Computed values

Q: What does HSE06+D3(BJ) give for SiF₄ (space group C2/c) (remark: doubtful)?
A: The hole mass (harmonic mean over directions) is 7.030 m_e.

Task: estimate the DFT (PBEsol) result for Ba₃Y₄O₉ (space group R3) (-2% biaxial strain in the (10-10) plane).
Answer: hole mass (harmonic mean over directions) 1.068 m_e, energy relative to the unstrained cell 8.623 meV/atom and mean in-plane stress, positive in tension -4.032 GPa

Q: What does DFT (r2SCAN) give for Zr₆FeCd₅ (space group Immm) (at 2 GPa)?
A: The longest distance from Zr to its first shell of neighbours is 3.235 Å and the change in volume is -1.849 %.

Q: What does DFT (r2SCAN) give for FrCrSe₂ (space group R-3m)?
A: The elastic Debye temperature is 229.9 K.

Task: estimate the DFT (r2SCAN) result for Fe2Co2In (space group R-3m).
Answer: formation energy 0.01 eV per atom

Q: What does optB88-vdW give for AgAlS₂ (space group Pna2₁) (+3% uniaxial strain along [001])?
A: The mean electron effective mass is 0.22 electron masses.

Q: What does r2SCAN+SOC give for Ru₇Pb₃ (space group C2/m) (remark: doubtful: it includes the strain energy of another functional's geometry)?
A: The formation energy is 0.60 eV per atom.

Task: estimate the GFN1-xTB (tight binding) result for TiPtS₄ (space group I4₁md).
Answer: density of states within about 0.4 eV of the Fermi level 0.518 states/eV per atom

Q: What does HSE12 give for Al₃GaO₄ (space group C2) (+1% biaxial strain in the (001) plane)?
A: The onset of strong absorption (10 per μm) is 4.014 eV, the reflectance at 589 nm is 11.00 %, the refractive index at 589 nm is 1.993, the extinction coefficient at 589 nm is 0.000, the refractive index at 193 nm is 1.895 and the extinction coefficient at 193 nm is 0.780.

Task: estimate the LAK result for LaFeGa5 (space group P4/mmm) (remark: not the ground state; doubtful).
Answer: calculated band gap 0.00 eV

Task: estimate the MACE-MPA-0 (machine-learned potential) result for Pb₂Hg₅SeTe₆ (space group R3m).
Answer: volume 30.3 Å³ per atom

Task: estimate the DFT (r2SCAN) result for Y₈P₄TeSe₃ (space group Imm2) (at 1 GPa).
Answer: longest distance from P to its first shell of neighbours 2.789 Å and change in volume -1.168 %

Q: What does DFT (PBEsol) give for Cu2Mo2O7 (space group P-1)?
A: The mean electron effective mass is 2.28 electron masses.

Q: What does HSE06@PBE give for In₂TaNbO₈ (space group P2) (+1.2% biaxial strain in the (010) plane)?
A: The calculated smallest direct gap is 5.323 eV.

Task: estimate the r2SCAN+D3(BJ) result for TiPt₂S₅Se (space group P3m1) (+2% biaxial strain in the (0001) plane, other dimensions held).
Answer: mean distance to the nearest neighbour 2.429 Å, shortest distance from Ti to its first shell of neighbours 2.440 Å and longest distance from Ti to its first shell of neighbours 2.588 Å

Task: estimate the LAK result for Y₃NiZn₂Al₃ (space group P-62m) (remark: doubtful: it includes the strain energy of another functional's geometry).
Answer: formation energy -0.54 eV per atom